According to r2SCAN shifted to the HSE06 gap, orthorhombic SrPtO3 (space group Pnma, #62) has a n_∞ of 3.07, an optical permittivity ε_opt of 9.45, a refractive index at 589 nm of 4.00, a Δn (long-wavelength limit) of 0.014, a Δn at 589 nm of 0.213 and a threshold energy for direct absorption of 1 per micrometer of 1.83 eV. At the r2SCAN+U+rVV10 level, rhombohedral Mn3SnBr8 (space group R-3m, #166) shows a V/N of 28.8 Å^3/atom.